Calculated properties

[DFT (PBE)] La4N2S3 (Pnnm): enthalpy of formation = -1.93 eV per atom
[DFT-LDA] tungsten diselenide (WSe2) (No. 194), Se_W⁰ defect, W-rich chemical potentials, 24 atoms per supercell, biaxial ε∥ = -1.2% in (0001) (remark: doubtful: it includes the strain energy of another functional's geometry): energy of formation = 5.94 eV
[DFT-LDA] NiCoHfSi2 (No. 119): net magnetization = 0.00 Bohr magnetons per atom
[PET-OMat-S (machine-learned potential)] Al2Zn (No. 164), Mg_Zn defect, -3% biaxial strain in the (0001) plane (cubic {111}), 1 in 9 substituted: ΔE_sub = 0.01 eV
[MACE-MPA-0+D3(BJ) (machine-learned potential)] Nb3TaN4O4 (No. 8): atomic volume = 13.9 A^3/atom
[PET-OMAD-S (machine-learned potential)] Ge5SSeTe3 (No. 8), (0 1 0) face, 8.2 Å thick layer: surface energy σ = 0.29 J m-2
[SevenNet-0 (machine-learned potential)] Al4Ni (No. 166), Al_i⁰ defect, 35-atom cell, Al-rich growth conditions: energy of formation = 1.42 eV
[DFT (PBE)] In3GaS6 (R3): enthalpy of formation = -0.52 eV per atom
[LAK] zinc-blende GaP (F-43m): calculated direct band gap = 2.943 eV; vs observed: smallest direct gap 2.74 eV (gap at the Γ point)
[DFT (PBEsol)] CoFe (No. 187), (11-20) face, 7.3 Å thick layer (remark: doubtful): calculated electronic band gap = 0.00 eV; vs observed: bulk CoFe (phase not stated): band gap 0 eV (metallic, no gap)
[PET-OMAD-S (machine-learned potential)] Al2ScYN4 (No. 47): atomic volume = 10.9 A^3/atom
[DFT (PBE)] CrB (Cmcm), (001) surface, 4.4 Å film (remark: doubtful): work function = 4.56 eV; vs observed: CrB (Cmcm): work function 3 eV (thermionic emission)